Computed values

We ran r²SCAN on tetragonal MnNi12Zn3 (#123) and found that its d ln μ/d ln V of the magnetic moment μ is 1.10 and its modulus of hydrostatic compression is 188 GPa. When triclinic CuO8P2Ti (#1) is calculated with r²SCAN, the d ln μ/d ln V of the magnetic moment μ is 0.01 and the modulus of hydrostatic compression is 119 GPa. When cubic AlIrMnNi (#216) is calculated with r²SCAN, the d ln μ/d ln V of the magnetic moment μ is 0.32 and the modulus of hydrostatic compression is 199 GPa. When La3Ti2O7 (Fmmm) is calculated with r2SCAN+U, the d ln μ/d ln V of the magnetic moment μ is 0.90 and the modulus of hydrostatic compression is 166 GPa.